{"compound": "CuNiPTe₂", "space_group": "No. 36", "system": "fixed PtCuPTe₂ cell", "method": "PBEsol", "density of states within about 0.2 eV of the Fermi level [states/eV per atom]": 0.527}
{"compound": "Pt2S3", "space_group": "R-3m", "method": "rev-vdW-DF2", "density of states within about 0.2 eV of the Fermi level [states/eV per atom]": 0.241}